Computed values

When Be2TeSe (I-42d) is calculated with G0W0 from r²SCAN, the theoretical excess of the least direct gap over the band gap by G0W0, before the exciton is 0.00 eV.
We ran G0W0 from r²SCAN on CaLu2O4 (Pnma) and found that its theoretical excess of the least direct gap over the band gap by G0W0, before the exciton is 0.00 eV.
We ran G0W0 from r²SCAN on SrBi2O4 (C2/m) and found that its theoretical excess of the least direct gap over the band gap by G0W0, before the exciton is 0.11 eV.
We ran G0W0 from r²SCAN on orthorhombic BaSi6ON8 (Imm2) and found that its theoretical excess of the least direct gap over the band gap by G0W0, before the exciton is 0.09 eV.
When trigonal HfRb2F6 (P-3m1) is calculated with G0W0 from r²SCAN, the theoretical excess of the least direct gap over the band gap by G0W0, before the exciton is 0.03 eV.
We ran G0W0 from r²SCAN on monoclinic NbGaO4 (C2/m) and found that its theoretical excess of the least direct gap over the band gap by G0W0, before the exciton is 0.21 eV.
We ran G0W0 from r²SCAN on K2Mo2O7 (P-1) and found that its theoretical excess of the least direct gap over the band gap by G0W0, before the exciton is 0.00 eV.
We ran G0W0 from r²SCAN on ilmenite-type SnMgO3 (R-3) and found that its theoretical excess of the least direct gap over the band gap by G0W0, before the exciton is 0.21 eV.